SevenNet-0 (machine-learned potential) predicts that neutral Sn_Si in SnSiO4 (space group #113) (24-atom cell, chemical potentials of the pure elements) has an energy of formation of 3.32 eV.
PET-OMat-S (machine-learned potential) gives neutral V_Hf (site 3 of 3) in hafnium tantalum niobium nitride (Hf3TaNb2N6) (space group #156) (48-atom cell, chemical potentials of the pure elements) an energy of formation of 2.66 eV.